tetragonal MgCdO2 (space group I-42d, no. 122) was studied in DFT (r2SCAN), where its principal EFG component V_zz at the O site equals -3.77 ×10²¹ V/m², its asymmetry parameter η of the O EFG tensor equals 0.38, its O quadrupolar coupling constant C_Q (absolute value) equals 2.33 MHz and its highest zero-field quadrupole resonance frequency of the O nuclei equals 0.682 MHz.